Computed values

OH-terminated amorphous SiO2 (4.1 OH nm⁻²), reaction O-H* + MoCp2H2 → O-MoH(C5H5)2* + H2 (MoCp2H2 = bis(cyclopentadienyl)dihydridomolybdenum) at a full inhibitor layer of bis(dimethylamino)dimethylsilane (bound by SiMe2(NMe2)2 + H* → SiC4H12N* + C2H7N; 2.1 per nm²), less one molecule per cell,, 1.45 nm² supercell, gas pressure 10 Pa | transition-state theory on optB88-vdW//r²SCAN+rVV10 (remark: not checked against measurements; a spectator ligand has slipped on or left its metal; includes a rearrangement of the surface; one patch of a glass that a learned potential made; the reference layer relaxed to a lower form; the slab has a lower form; with estimated vibrations) | log10 of the net rate per site in s⁻¹, ignoring competing reactions (150 °C): -19.2 | log10 of the net rate per site in s⁻¹, ignoring competing reactions (250 °C): -15.6 | log10 of the net rate per site in s⁻¹, ignoring competing reactions (350 °C): -13.2